Calculated properties

reaction Ni(PF3)* → Ni* + PF3* on Ni-terminated δ-Ni2Si(100) (axes b < a < c) precovered with 8.6 SiCl per nm², periodic surface cell of 1.05 square nanometres by rev-vdW-DF2 (remark: the layer has a lower arrangement that the search missed; the layer rearranges into a higher form than its reference, and a lower one may exist) -> nickel-phosphorus distance in the activated complex (bond being broken) 3.01 Å, TS imaginary mode frequency with a frozen slab (absolute value) 52 cm^-1, transition-state net Bader charge of the adsorbate -0.02 e, ZPE difference between transition state and initial state -0.03 eV